Relaxed structures from a DFT study of B on Se's site in MgZnSe2 (P-4m2)

They can include metastable forms and reference structures, such as a clean host or a free molecule. Learned potentials proposed many of the starting structures, and made any amorphous part.

A periodic cell (BMg12Se23Zn12, charge -3), relaxed in r2SCAN+rVV10 with forces of up to 0.10 eV/Å left:
48
Lattice="-4.0806 -8.1612 -5.8158 4.0806 -8.1612 5.8158 -8.1612 4.0806 5.8158" pbc="T T T"
Mg -4.092 -7.914 -5.602
Zn -5.699 -6.103 -3.3
Zn -2.478 -6.121 -3.263
Zn -2.065 -10.172 -2.865
Se -2.006 -12.214 -1.511
Se -6.136 -8.15 -1.516
Se -2.009 -8.136 -1.523
Se -6.167 -4.085 -1.516
Se -2.021 -4.099 -1.524
Mg -4.07 -8.183 -0.06
Mg -4.089 -4.058 -0.077
Mg -4.026 -12.278 0.035
Mg -8.132 -8.165 0.006
Mg -0.006 -8.174 -0.011
Mg -0.019 -4.065 -0.01
Mg -8.187 -4.024 -0.001
Mg -0.002 -12.485 0.213
B 0.006 -14.28 1.401
Se -4.087 -10.195 1.537
Se -0.008 -10.181 1.512
Se -8.165 -6.104 1.521
Se -4.06 -6.114 1.488
Se 0.024 -6.12 1.528
Se 0.015 -2.058 1.514
Se -4.033 -2.049 1.527
Se -8.158 -2.038 1.576
Zn -2.017 -10.238 2.935
Zn -6.104 -6.136 2.888
Zn -2.029 -6.127 2.901
Zn -6.103 -2.033 2.865
Zn -1.984 -2.005 2.943
Zn -6.122 -10.222 2.961
Zn 1.983 -10.222 2.961
Zn 2.042 -6.12 2.991
Se -6.173 -12.277 4.302
Se -2.049 -8.152 4.306
Se 2.06 -8.18 4.309
Se -6.149 -8.139 4.285
Se -6.091 -4.08 4.289
Se -2.013 -4.093 4.308
Se -6.108 -0.01 4.302
Mg -4.119 -8.207 5.833
Mg 0.028 -8.132 5.833
Mg -4.062 -4.095 5.832
Se -4.119 -6.137 7.342
Se -0.008 -6.132 7.374
Se -4.091 -2.051 7.358
Zn -2.042 -6.114 8.705

A periodic cell (BMg12Se23Zn12, charge -1, atomic moments summing to 1 μB), relaxed in r2SCAN+rVV10:
48
Lattice="-4.0806 -8.1612 -5.8158 4.0806 -8.1612 5.8158 -8.1612 4.0806 5.8158" pbc="T T T"
Mg -4.093 -7.953 -5.599
Zn -5.967 -6.108 -3.29
Zn -2.037 -10.201 -2.86
Se -6.14 -8.104 -1.61
Se -2.039 -8.11 -1.58
Se -6.148 -4.134 -1.61
Se -2.049 -4.141 -1.583
Se -2 -12.251 -1.467
Mg -4.099 -8.158 -0.082
Mg -4.107 -4.094 -0.082
Mg -8.135 -8.155 -0.031
Mg -0.033 -8.181 -0.024
Mg -8.149 -4.083 -0.041
Mg -0.046 -4.062 -0.021
Mg -0.015 -12.445 0.213
Se -4.11 -10.179 1.504
Se -0.002 -10.22 1.531
Se -8.172 -6.124 1.516
Se -4.11 -6.128 1.495
Se 0.007 -6.122 1.511
Se -8.128 -2.052 1.499
Se -4.077 -2.062 1.485
Se 0.014 -2.019 1.527
B -0.011 -14.28 1.675
Zn -10.392 -2.049 2.546
Zn -6.128 -10.201 2.938
Zn -2.057 -10.222 2.905
Zn -6.141 -6.147 2.919
Zn -2.058 -6.117 2.869
Zn 2.036 -6.12 2.944
Zn -6.109 -2.04 2.892
Zn -2.04 -2.013 2.902
Zn 2.017 -10.2 2.972
Se -6.186 -8.17 4.349
Se -2.062 -8.153 4.268
Se -6.124 -4.086 4.291
Se -2.058 -4.077 4.273
Se -6.134 -0.005 4.301
Se -6.192 -12.224 4.352
Se 2.077 -8.143 4.358
Mg -4.096 -8.166 5.813
Mg -0.023 -8.145 5.81
Mg -4.086 -4.076 5.826
Mg -0.014 -4.079 5.806
Se -4.12 -6.116 7.349
Se -0.084 -6.107 7.335
Se -4.088 -2.026 7.346
Zn -2.092 -6.097 8.761

A periodic cell (BMg12Se23Zn12, charge +1), relaxed in r2SCAN+rVV10 with forces of up to 0.13 eV/Å left:
48
Lattice="-4.0806 -8.1612 -5.8158 4.0806 -8.1612 5.8158 -8.1612 4.0806 5.8158" pbc="T T T"
Se -4.12 -9.25 -3.89
B -4.086 -7.222 -3.68
Zn -5.912 -6.375 -3.139
Zn -1.949 -9.991 -2.762
Se -2.177 -4.2 -1.767
Se -6.078 -4.223 -1.665
Se -2.106 -12.174 -1.572
Se -6.27 -8.111 -1.307
Se -1.954 -8.05 -1.307
Mg -8.032 -4.098 -0.054
Mg -4.096 -4.095 -0.084
Mg -4.106 -12.231 0.028
Mg -4.116 -8.137 0.046
Mg -8.301 -8.117 0.147
Mg 0.09 -8.131 0.166
Se -4.058 -10.189 1.527
Se -4.109 -6.072 1.534
Se -8.144 -2.075 1.499
Se -4.067 -2.055 1.481
Se -0.003 -10.223 1.585
Se -8.189 -6.047 1.593
Se -0.011 -6.007 1.576
Zn -10.376 -2.324 2.545
Zn -6.091 -10.182 2.854
Zn -6.112 -6.076 2.927
Zn -2.104 -6.089 2.916
Zn -6.092 -2.049 2.868
Zn -2.076 -10.257 2.971
Zn -2.208 -1.886 3.048
Se -5.995 -12.233 4.214
Se 1.987 -8.15 4.224
Se -2.007 -4.02 4.247
Se -6.11 0.033 4.247
Se -6.097 -8.169 4.289
Se -2.049 -8.154 4.262
Se -6.121 -4.045 4.328
Mg -8.275 -0.531 5.322
Mg -8.186 -7.829 5.588
Mg -4.053 -8.173 5.833
Mg -0.032 -8.155 5.806
Mg -4.038 -4.048 5.779
Se -4.041 -6.094 7.303
Se 0.069 -6.135 7.314
Se -4.083 -2.053 7.369
Zn -1.983 -6.113 8.635
Zn -6.061 -6.157 8.682
Zn -6.102 -1.994 8.704
Mg -4.03 -4.094 11.271

A periodic cell (BMg12Se23Zn12, charge +1, atomic moments summing to 1 μB), relaxed in r2SCAN+rVV10 with forces of up to 0.15 eV/Å left:
48
Lattice="-4.0806 -8.1612 -5.8158 4.0806 -8.1612 5.8158 -8.1612 4.0806 5.8158" pbc="T T T"
Se -4.124 -9.298 -4.014
B -4.104 -7.24 -3.866
Zn -2.335 -6.302 -3.031
Zn -5.841 -6.278 -2.943
Zn -2.007 -10.008 -2.763
Se -2.176 -4.147 -1.702
Se -2.094 -12.201 -1.591
Se -6.069 -4.169 -1.596
Se -6.237 -8.113 -1.315
Se -1.97 -8.074 -1.309
Mg -4.076 -12.257 0.019
Mg -8.098 -4.089 -0.031
Mg -4.092 -4.08 -0.002
Mg -4.104 -8.148 0.066
Se 0.021 -10.271 1.534
Se -4.029 -10.214 1.519
Se -0.024 -6.025 1.539
Se -8.274 -2.079 1.536
Se -4.095 -2.034 1.518
Se -8.223 -6.058 1.593
Se -4.117 -6.09 1.562
Zn -6.073 -10.202 2.835
Zn -2.027 -10.241 2.937
Zn -6.152 -6.102 2.932
Zn -2.092 -6.101 2.923
Zn -6.171 -2.055 2.859
Zn -2.175 -1.888 3.039
Se -6.009 -12.25 4.186
Se 1.978 -8.169 4.163
Se -1.986 -4.023 4.242
Se -6.111 0.032 4.227
Se -6.103 -8.199 4.278
Se -2.03 -8.17 4.271
Se -6.119 -4.056 4.306
Mg -8.252 -0.375 5.409
Mg -8.188 -8.004 5.635
Mg -4.057 -8.21 5.819
Mg 0.012 -8.159 5.799
Mg -4.032 -4.055 5.758
Mg -8.067 -4.074 5.941
Mg -4.217 0.047 5.939
Se -4 -6.116 7.268
Se 0.174 -6.146 7.329
Se -4.072 -2.055 7.339
Zn -6.032 -6.147 8.63
Zn -1.934 -6.117 8.609
Zn -6.112 -2.011 8.663
Mg -4.057 -3.869 11.258

A periodic cell (BMg12Se23Zn12, charge +3), relaxed in r2SCAN+rVV10 with forces of up to 0.17 eV/Å left:
48
Lattice="-4.0806 -8.1612 -5.8158 4.0806 -8.1612 5.8158 -8.1612 4.0806 5.8158" pbc="T T T"
Zn -2.086 -10.183 -2.851
Zn -6.675 -6.1 -2.498
Zn -1.741 -6.115 -2.39
Se -2.069 -12.269 -1.551
Se -6.147 -8.168 -1.482
Se -2.048 -8.21 -1.381
Se -6.106 -4.061 -1.431
Se -2.037 -4.025 -1.359
Mg -0.016 -15.999 0
Mg -0.104 -12.494 0.003
Mg -8.185 -4.145 0.014
Mg -8.171 -8.169 0.082
Mg -4.133 -8.142 0.073
Mg -4.09 -4.163 0.142
Mg -0.046 -8.276 0.205
Mg 0.002 -3.959 0.187
Se -9.037 -2.022 1.176
Se -4.02 -10.221 1.503
Se -0.036 -6.117 1.545
Se 0.026 -1.778 1.538
Se 0.014 -10.445 1.565
Se -8.205 -6.118 1.59
Se -4.082 -2.043 1.56
Se -4.083 -6.182 1.67
Zn -6.123 -10.307 2.634
Zn -6.156 -5.821 2.763
Zn -2.024 -10.221 2.918
Zn 1.978 -6.158 2.921
Zn -1.997 -2.026 2.884
Zn 2.01 -10.21 2.975
Zn -1.987 -6.129 3.007
Zn -5.672 -1.998 3.307
Se -6.121 -12.145 4.285
Se -6.151 -8.476 4.343
Se -2.005 -8.209 4.316
Se 2.029 -8.153 4.333
Se -2.06 -4.046 4.28
Se -6.215 -4.059 4.389
Se -6.166 0.072 4.37
B -6.548 -10.129 5.637
Mg -4.045 -8.091 5.765
Mg -4.073 -4.124 5.823
Mg -0.017 -4.05 5.769
Mg 0.002 -8.166 5.852
Se -0.068 -6.079 7.343
Se -4.159 -2.087 7.316
Se -4.153 -6.144 7.362
Zn -2.129 -6.186 8.654

A periodic cell (BMg12Se23Zn12, charge -2, atomic moments summing to 0.5 μB), relaxed in r2SCAN+rVV10:
48
Lattice="-4.0806 -8.1612 -5.8158 4.0806 -8.1612 5.8158 -8.1612 4.0806 5.8158" pbc="T T T"
Zn -5.768 -6.101 -3.128
Zn -2.397 -6.123 -3.123
Zn -2.064 -10.169 -2.884
Se -2.021 -12.237 -1.532
Se -6.131 -8.142 -1.526
Se -2.006 -8.139 -1.518
Se -6.157 -4.092 -1.515
Se -2.021 -4.1 -1.522
Mg -4.069 -8.179 -0.05
Mg -4.084 -4.059 -0.053
Mg -8.141 -8.162 0.001
Mg 0.001 -8.237 0.009
Mg -8.178 -4.027 0.014
Mg -0.018 -4.008 0.013
Mg -0.011 -15.951 0.099
Mg -0.01 -12.611 0.096
Se 0.004 -10.322 1.478
Se -4.067 -10.207 1.512
Se -8.167 -6.11 1.522
Se -4.078 -6.119 1.495
Se 0.003 -6.125 1.484
Se -4.057 -2.041 1.525
Se 0.015 -1.92 1.48
B -0.001 -14.28 1.588
Se -8.183 -2.033 1.583
Zn -6.093 -10.214 2.931
Zn -2.006 -10.242 2.912
Zn 2 -10.229 2.936
Zn -6.116 -6.137 2.904
Zn -2.034 -6.126 2.887
Zn 2.016 -6.127 2.932
Zn -6.124 -2.032 2.884
Zn -1.992 -2 2.91
Se -6.158 -12.251 4.308
Se -6.14 -8.164 4.302
Se -2.035 -8.165 4.284
Se 2.048 -8.169 4.298
Se -6.1 -4.085 4.296
Se -2.014 -4.08 4.282
Se -6.121 0.003 4.312
Mg -4.088 -8.206 5.829
Mg 0.013 -8.126 5.837
Mg -4.056 -4.085 5.82
Mg 0.033 -4.126 5.834
Se -4.102 -6.132 7.334
Se 0.014 -6.122 7.389
Se -4.08 -2.044 7.353
Zn -2.039 -6.114 8.712

A periodic cell (BMg12Se23Zn12, atomic moments summing to 0.5 μB), relaxed in r2SCAN+rVV10 with forces of up to 0.12 eV/Å left:
48
Lattice="-4.0806 -8.1612 -5.8158 4.0806 -8.1612 5.8158 -8.1612 4.0806 5.8158" pbc="T T T"
B -4.083 -6.124 -3.899
Zn -6.016 -6.096 -3.165
Zn -2.18 -6.134 -3.107
Zn -2.028 -10.183 -2.882
Se -6.133 -8.109 -1.606
Se -6.152 -4.118 -1.582
Se -2.049 -12.262 -1.519
Se -2.023 -8.137 -1.537
Se -2.039 -4.115 -1.543
Mg -4.101 -8.15 -0.065
Mg -4.109 -4.092 -0.05
Mg -0.018 -16.095 0.044
Mg -0.033 -12.463 0.042
Mg -0.003 -8.235 0.009
Mg -8.146 -8.146 -0.033
Mg -8.16 -4.079 -0.007
Mg -0.016 -4.014 0.004
Se 0.001 -10.349 1.53
Se -4.095 -10.188 1.484
Se -8.17 -6.128 1.52
Se -4.12 -6.131 1.503
Se -0.013 -6.124 1.486
Se -4.104 -2.051 1.494
Se -8.156 -2.048 1.529
Se 0.006 -1.895 1.522
Zn -6.114 -10.193 2.889
Zn -2.066 -10.224 2.897
Zn 2.048 -10.22 2.944
Zn -6.143 -6.136 2.921
Zn -2.065 -6.12 2.864
Zn -6.131 -2.045 2.913
Zn -2.064 -2.012 2.881
Se -2.051 -4.069 4.244
Se -6.155 -12.205 4.318
Se -6.155 -8.189 4.329
Se -2.058 -8.163 4.252
Se 2.034 -8.137 4.307
Se -6.126 -4.093 4.299
Se -6.135 0.006 4.302
Mg -4.079 -8.176 5.82
Mg -0.037 -8.146 5.813
Mg -4.074 -4.074 5.803
Mg -0.034 -4.087 5.799
Se -4.099 -6.114 7.334
Se -0.059 -6.106 7.339
Se -4.08 -2.027 7.321
Zn -2.081 -6.107 8.75
Zn -6.142 -2.041 8.691

A periodic cell (BMg12Se23Zn12, atomic moments summing to 1.5 μB), relaxed in r2SCAN+rVV10 with forces of up to 0.19 eV/Å left:
48
Lattice="-4.0806 -8.1612 -5.8158 4.0806 -8.1612 5.8158 -8.1612 4.0806 5.8158" pbc="T T T"
Mg -4.078 -8.018 -5.685
Zn -5.954 -6.117 -3.052
Zn -2.233 -6.126 -3.045
Zn -2.053 -10.223 -2.905
Se -6.12 -8.137 -1.592
Se -2.087 -8.144 -1.576
Se -6.11 -4.102 -1.584
Se -2.076 -4.103 -1.582
Se -2.014 -12.251 -1.492
Mg -4.109 -8.17 -0.02
Mg -0.04 -8.165 -0.031
Mg -8.157 -4.092 -0.036
Mg -4.097 -4.086 -0.019
Mg -0.032 -4.077 -0.033
Mg -0.01 -12.381 0.136
Se -4.094 -10.199 1.519
Se 0.01 -10.213 1.515
Se -8.18 -6.127 1.505
Se -4.113 -6.13 1.517
Se -0.007 -6.12 1.508
Se -8.234 -2.054 1.501
Se -4.121 -2.043 1.503
Se -0.013 -2.024 1.508
B -0.009 -14.282 1.635
Zn -6.13 -10.195 2.918
Zn -2.037 -10.192 2.891
Zn -6.155 -6.143 2.915
Zn -2.059 -6.119 2.882
Zn 2.037 -6.115 2.912
Zn -6.173 -2.046 2.888
Zn -2.063 -2.043 2.881
Se -6.159 -12.227 4.317
Se -6.171 -8.174 4.331
Se -2.051 -8.155 4.279
Se 2.074 -8.139 4.329
Se -6.149 -4.083 4.278
Se -2.058 -4.077 4.276
Se -6.14 -0.001 4.27
Mg -4.095 -8.162 5.808
Mg -0.006 -8.145 5.805
Mg -4.101 -4.07 5.806
Mg -0.01 -4.078 5.8
Mg -4.081 0.006 5.78
Se -4.072 -6.112 7.331
Se 0.034 -6.107 7.339
Se -4.084 -2.025 7.326
Zn -6.11 -6.093 8.735
Zn -2.03 -6.101 8.73

A periodic cell (BMg12Se23Zn12, charge +2, atomic moments summing to 0.5 μB), relaxed in r2SCAN+rVV10 with forces of up to 0.20 eV/Å left:
48
Lattice="-4.0806 -8.1612 -5.8158 4.0806 -8.1612 5.8158 -8.1612 4.0806 5.8158" pbc="T T T"
Zn -2.087 -10.164 -2.877
Zn -6.671 -6.102 -2.551
Zn -1.727 -6.06 -2.412
Se -2.063 -12.218 -1.524
Se -6.166 -8.161 -1.479
Se -6.125 -4.057 -1.463
Se -2.073 -8.164 -1.4
Se -2.063 -3.979 -1.371
Mg -8.258 -4.186 -0.048
Mg -4.149 -8.164 0.088
Mg -4.123 -4.209 0.127
Mg 0.011 -3.887 0.141
Mg -0.186 -12.282 0.169
Mg -0.054 -8.131 0.17
Se -9.034 -2.037 1.176
Se -4.069 -10.244 1.521
Se -4.057 -2.09 1.539
Se 0.041 -1.705 1.499
Se 0.004 -10.218 1.62
Se -8.201 -6.141 1.577
Se -0.022 -6.014 1.567
Se -4.129 -6.205 1.688
Zn -6.123 -10.438 2.822
Zn -2.071 -10.175 2.915
Zn -6.208 -6.114 2.933
Zn 2.016 -6.121 2.941
Zn -1.962 -2.003 2.867
Zn 2.067 -10.152 2.953
Zn -2.014 -6.102 2.987
Zn -5.66 -2.123 3.282
Se -6.084 -12.489 4.13
Se -6.21 -8.456 4.334
Se -1.999 -8.177 4.32
Se 2.134 -8.123 4.334
Se -2.073 -4.024 4.279
Se -6.171 -0.054 4.316
Se -6.203 -4.158 4.389
Mg -7.965 -11.792 5.717
Mg -4.086 -8.128 5.709
Mg 0.073 -8.244 5.783
Mg -0.031 -4.071 5.775
Mg -4.077 -4.139 5.854
Mg -4.124 -0.046 5.897
B -6.716 -9.767 6.008
Se 0.002 -6.173 7.241
Se -4.131 -6.212 7.313
Se -4.122 -2.105 7.352
Zn -2.061 -6.301 8.581

A periodic cell (BMg12Se23Zn12, charge +1), relaxed in r2SCAN+rVV10 with forces of up to 0.15 eV/Å left:
48
Lattice="-4.0806 -8.1612 -5.8158 4.0806 -8.1612 5.8158 -8.1612 4.0806 5.8158" pbc="T T T"
Zn -2.03 -10.146 -2.831
Zn -6.562 -6.108 -2.541
Zn -2.656 -6.101 -2.435
Se -1.958 -12.265 -1.518
Se -6.125 -4.032 -1.46
Se -6.12 -8.166 -1.442
Se -2.023 -8.199 -1.333
Se -2.044 -4.004 -1.315
Mg -4.023 -12.231 -0.055
Mg -8.321 -4.026 -0.137
Mg 0.029 -8.25 0.141
Mg -4.076 -8.183 0.115
Mg -8.193 -8.111 0.084
Mg -4.106 -4.046 0.124
Mg 0.017 -3.976 0.15
Se -8.949 -2.005 1.325
Se 0.076 -10.447 1.509
Se -4.049 -10.262 1.526
Se -8.223 -5.991 1.487
Se 0.05 -1.795 1.545
Se -4.059 -6.107 1.562
Se 0.023 -6.117 1.552
Se -4.103 -1.984 1.599
Zn -6.139 -10.223 2.802
Zn -1.979 -10.227 2.828
Zn -6.165 -6.062 2.789
Zn -2.004 -6.121 2.932
Zn -1.984 -2.007 2.898
Zn -5.779 -2.025 3.307
Se -6.173 -12.308 4.085
Se -6.175 -8.126 4.064
Se -2.002 -8.213 4.26
Se 2.113 -8.163 4.3
Se -6.152 -4.128 4.325
Se -2.011 -4.057 4.276
Se -6.154 0.074 4.335
Mg -4.179 -8.203 5.582
Mg -8.039 -11.912 5.777
Mg -8.023 -8.497 5.762
Mg 0.046 -8.191 5.772
Mg -4.055 -4.157 5.812
B -6.886 -10.201 7.169
Se -4.117 -6.261 7.253
Se 0.035 -6.137 7.284
Se -4.115 -2.075 7.27
Zn -2.085 -6.181 8.576
Zn -6.107 -2.052 8.729
Zn -6.089 -6.177 8.763

A periodic cell (BMg12Se23Zn12, charge +1), relaxed in r2SCAN+rVV10 with forces of up to 0.20 eV/Å left:
48
Lattice="-4.0806 -8.1612 -5.8158 4.0806 -8.1612 5.8158 -8.1612 4.0806 5.8158" pbc="T T T"
Zn -5.605 -6.065 -2.88
Zn -2.118 -10.148 -2.765
Zn -3.059 -6.076 -2.841
Se -2.039 -12.256 -1.456
Se -6.122 -8.109 -1.469
Se -2.138 -8.076 -1.485
Se -2.093 -4.123 -1.497
Se -6.144 -4.058 -1.384
Mg -8.288 -4.164 -0.065
Mg -4.08 -12.265 0.058
Mg -4.125 -8.226 0.085
Mg -0.143 -8.191 0.091
Mg -8.137 -8.124 0.07
Mg -4.073 -4.067 0.081
Mg -0.071 -4.015 0.062
Mg -0.283 -12.668 0.385
Se -9.212 -2.07 1.218
Se 0.008 -10.338 1.534
Se 0.037 -1.849 1.501
Se -4.047 -10.237 1.621
Se -8.229 -6.087 1.61
Se -4.06 -6.148 1.606
Se -0.027 -6.099 1.567
Se -4.018 -2.02 1.6
Zn -6.135 -5.746 2.683
Zn -6.154 -10.358 2.812
Zn -1.977 -10.234 3.001
Zn 2.038 -10.239 2.978
Zn -2.01 -6.113 3.017
Zn 2.004 -6.127 2.967
Zn -1.925 -1.973 2.966
Zn -5.608 -2.022 3.35
Se -6.176 -12.383 4.18
Se 2.073 -8.163 4.332
Se -2.036 -4.045 4.339
Se -6.276 -8.378 4.403
Se -2.019 -8.181 4.373
Se -6.173 -4.087 4.42
Se -6.135 0.046 4.358
B -6.588 -9.999 5.622
Mg -8.104 -11.876 5.844
Mg -4.12 -8.172 5.79
Mg 0.053 -8.123 5.87
Mg -4.047 -4.153 5.899
Se -4.135 -2.058 7.337
Se -4.048 -6.213 7.377
Se 0.277 -6.121 7.412
Zn -1.877 -6.228 8.581

A periodic cell (BMg12Se23Zn12, charge +3), relaxed in r2SCAN+rVV10 with forces of up to 0.17 eV/Å left:
48
Lattice="-4.0806 -8.1612 -5.8158 4.0806 -8.1612 5.8158 -8.1612 4.0806 5.8158" pbc="T T T"
Zn -2.109 -10.174 -2.868
Zn -6.679 -6.101 -2.514
Zn -1.762 -6.132 -2.359
Se -2.131 -12.259 -1.57
Se -6.163 -8.168 -1.484
Se -2.083 -8.226 -1.366
Se -6.122 -4.062 -1.43
Se -2.039 -4.02 -1.378
Mg -0.194 -12.376 -0.019
Mg -8.239 -4.171 -0.031
Mg -8.175 -8.178 0.094
Mg -4.173 -8.164 0.096
Mg -4.089 -4.17 0.118
Mg -0.069 -8.252 0.202
Mg 0.008 -3.936 0.165
Se -9.01 -2.01 1.207
Se -0.033 -6.093 1.534
Se -4.08 -2.062 1.548
Se 0.019 -1.751 1.516
Se 0.002 -10.404 1.58
Se -4.072 -10.228 1.553
Se -8.211 -6.111 1.594
Se -4.079 -6.178 1.662
Zn -6.15 -5.725 2.706
Zn -6.146 -10.439 2.76
Zn -2.048 -10.224 2.919
Zn 2.041 -10.204 2.949
Zn 1.98 -6.167 2.911
Zn -1.994 -2.019 2.876
Zn -1.978 -6.104 3.005
Zn -5.646 -2.023 3.316
Se -6.12 -12.382 4.207
Se -1.964 -8.2 4.29
Se 2.089 -8.155 4.319
Se -2.072 -4.031 4.282
Se -6.152 -8.48 4.41
Se -6.219 -4.063 4.41
Se -6.157 0.03 4.36
Mg -8.075 -11.876 5.773
B -6.554 -9.9 5.813
Mg 0.056 -8.2 5.819
Mg -3.981 -8.094 5.751
Mg -4.07 -4.116 5.844
Mg -0.049 -4.05 5.798
Se -4.135 -6.17 7.333
Se -0.028 -6.125 7.296
Se -4.133 -2.084 7.353
Zn -2.093 -6.236 8.627

A periodic cell (BMg24Se47Zn24, charge -1, atomic moments summing to 1 μB), relaxed in r2SCAN+rVV10:
96
Lattice="0 8.1612 11.6317 8.1612 -12.2419 0 8.1612 12.2419 0" pbc="T T T"
Mg 4.08 -4.08 0
Mg 8.165 -4.125 0.006
Mg 12.248 -4.081 0.003
Mg 8.164 8.201 0.009
Mg 8.168 -12.029 0.2
Mg 8.16 -8.375 0.202
Se 8.163 -6.166 1.531
Se 8.166 -2.057 1.514
Se 4.08 -2.036 1.519
Se 12.251 -2.037 1.524
Se 4.131 2.041 1.51
Se 8.161 2.044 1.527
Se 12.195 2.046 1.513
Se 4.079 6.118 1.526
Se 8.163 6.138 1.524
Se 12.248 6.12 1.525
Se 8.167 10.246 1.529
B 8.164 -10.203 1.672
Zn 1.862 2.032 2.549
Zn 14.465 2.052 2.547
Zn 6.131 -6.153 2.935
Zn 10.195 -6.161 2.936
Zn 6.12 -2.043 2.899
Zn 10.209 -2.045 2.904
Zn 6.122 2.04 2.919
Zn 10.198 2.042 2.917
Zn 6.118 6.119 2.912
Zn 10.208 6.121 2.91
Zn 6.136 10.24 2.933
Zn 10.2 10.241 2.933
Se 2.055 0.062 4.234
Se 14.275 0.065 4.228
Se 2.047 4.016 4.237
Se 14.272 4.023 4.236
Se 6.129 -4.081 4.288
Se 10.203 -4.086 4.288
Se 6.129 -0.009 4.296
Se 10.199 -0.008 4.296
Se 6.118 4.084 4.309
Se 10.203 4.086 4.307
Se 6.119 8.166 4.29
Se 10.212 8.167 4.291
Mg 8.158 -8.163 5.735
Mg 8.161 12.266 5.726
Mg 8.165 -4.081 5.819
Mg 4.054 0.007 5.79
Mg 8.164 -0.018 5.829
Mg 12.277 0.01 5.784
Mg 4.04 4.072 5.802
Mg 8.16 4.072 5.83
Mg 12.28 4.075 5.801
Mg 4.079 8.167 5.822
Mg 8.165 8.174 5.806
Mg 12.252 8.166 5.822
Se 8.165 -6.135 7.324
Se 12.232 2.034 7.348
Se 4.061 6.122 7.348
Se 8.164 6.129 7.334
Se 12.268 6.123 7.35
Se 4.072 10.217 7.339
Se 8.164 10.233 7.306
Se 12.259 10.213 7.343
Se 8.164 14.292 7.303
Se 8.167 -2.052 7.361
Se 4.095 2.032 7.351
Se 8.164 2.024 7.357
Zn 6.117 6.119 8.711
Zn 10.211 6.118 8.712
Zn 2.016 6.153 8.748
Zn 14.313 6.152 8.748
Zn 6.128 10.217 8.698
Zn 10.2 10.215 8.699
Zn 6.135 14.293 8.697
Zn 10.19 14.293 8.698
Zn 6.128 -2.04 8.759
Zn 10.206 -2.038 8.76
Zn 6.131 2.003 8.757
Zn 10.199 2.002 8.755
Se 2.037 4.087 10.103
Se 6.126 4.077 10.104
Se 10.205 4.076 10.103
Se 14.291 4.085 10.105
Se 6.129 8.168 10.085
Se 10.202 8.167 10.086
Se 6.126 12.255 10.09
Se 10.194 12.254 10.09
Se 6.167 -0.02 10.165
Se 10.155 -0.02 10.166
Se 1.996 8.177 10.158
Se 14.335 8.176 10.16
Mg 4.086 8.175 11.62
Mg 8.165 8.161 11.628
Mg 12.243 8.176 11.626
Mg 4.084 12.233 11.625
Mg 12.235 12.235 11.624
Mg 8.159 12.25 11.63

A periodic cell (BMg24Se47Zn24, charge +1), relaxed in r2SCAN+rVV10 with forces of up to 0.12 eV/Å left:
96
Lattice="0 8.1612 11.6317 8.1612 -12.2419 0 8.1612 12.2419 0" pbc="T T T"
Mg 4.145 0.009 0.02
Mg 12.241 0.02 0.04
Mg 8.184 0.056 0.032
Mg 8.165 8.29 0.039
Mg 4.095 -4.056 0.052
Mg 8.148 -4.004 0.063
Mg 12.229 -4.043 0.061
Mg 4.107 4.095 0.063
Mg 12.234 4.072 0.092
Mg 8.17 4.173 0.057
Se 4.101 2.027 1.538
Se 8.161 -6.079 1.587
Se 4.081 -2.007 1.573
Se 8.155 -1.978 1.582
Se 12.228 -2.005 1.586
Se 12.295 2.016 1.585
Se 8.177 2.106 1.556
Se 4.085 6.148 1.559
Se 12.245 6.142 1.566
Se 8.163 6.269 1.564
Se 8.129 10.94 1.834
B 8.164 13.101 2.12
Zn 1.881 1.717 2.549
Zn 14.486 1.688 2.716
Zn 6.136 2.064 2.942
Zn 10.228 2.061 2.937
Zn 6.112 6.143 2.943
Zn 10.213 6.148 2.943
Zn 6.102 -6.197 2.984
Zn 10.223 -6.19 2.969
Zn 6.125 -2.033 2.968
Zn 10.183 -2.027 2.974
Zn 5.957 10.301 3.115
Zn 10.342 10.312 3.089
Se 2.002 3.898 4.121
Se 14.338 3.906 4.163
Se 6.118 -4.101 4.312
Se 10.212 -4.101 4.312
Se 6.102 0.025 4.328
Se 10.185 0.028 4.335
Se 6.124 4.105 4.315
Se 10.212 4.107 4.315
Se 6.142 8.192 4.317
Se 10.177 8.21 4.304
Se 10.203 12.301 4.467
Se 6.031 12.237 4.555
Mg 8.184 -8.191 5.719
Mg 3.995 4.073 5.721
Mg 12.332 4.073 5.744
Mg 8.166 -4.079 5.822
Mg 8.142 0.034 5.837
Mg 8.167 4.094 5.844
Mg 4.087 8.191 5.837
Mg 12.234 8.193 5.831
Mg 4.117 0.09 5.914
Mg 8.162 8.203 5.874
Mg 12.129 0.075 5.972
Mg 8.14 12.26 5.971
Se 8.17 -6.149 7.304
Se 8.167 -2.024 7.344
Se 4.094 6.108 7.296
Se 12.25 6.118 7.314
Se 4.059 2.135 7.402
Se 8.156 2.056 7.393
Se 12.252 2.142 7.43
Se 8.17 6.136 7.361
Se 4.107 10.22 7.385
Se 8.173 10.203 7.438
Se 12.217 10.239 7.356
Se 8.168 14.355 7.411
Zn 2.064 6.103 8.64
Zn 6.108 -2.007 8.674
Zn 10.215 -2.018 8.687
Zn 6.1 2.096 8.747
Zn 6.12 6.13 8.715
Zn 10.217 6.126 8.726
Zn 14.284 6.132 8.673
Zn 10.204 2.107 8.758
Zn 6.13 10.23 8.799
Zn 10.216 10.225 8.8
Zn 6.147 14.342 8.798
Zn 10.186 14.322 8.802
Se 2.162 8.169 10.034
Se 6.074 -0.001 10.116
Se 10.246 -0.004 10.123
Se 6.123 4.12 10.144
Se 6.156 8.156 10.121
Se 10.226 8.157 10.131
Se 14.248 8.205 10.065
Se 10.191 4.119 10.164
Se 2.038 4.173 10.175
Se 14.293 4.182 10.185
Se 6.133 12.29 10.159
Se 10.216 12.277 10.169
Mg 8.231 -4.028 11.309
Mg 8.16 0.384 11.414
